Computed values

Calculations on a Ga atom (bonded to 5 O; 3.55 Å from the defect) at an O vacancy holding one H (charge +1; as H on metal; the missing O was bonded to 1 In, 1 Ga and 2 Zn; nearest metals Ga at 2.0 Å, Zn at 2.2 Å, Zn at 2.4 Å, In at 3.0 Å and Ga at 3.1 Å) in am-InGaZnO4 with r²SCAN (remark: such values missed their lab check; a learned potential made the glass) yield a quadrupole coupling C_Q of ⁷¹Ga of -25.6 MHz and a field-gradient asymmetry η of 0.25.